Within r2SCAN, the (101) face of LaTiN2 (space group P4/nmm, No. 129) is found to have an electron work function of 2.60 eV.

TlHoTe2 (space group R-3m, No. 166) was studied in r2SCAN+rVV10, where its G-modulus equals 23 GPa and its Young modulus equals 56 GPa.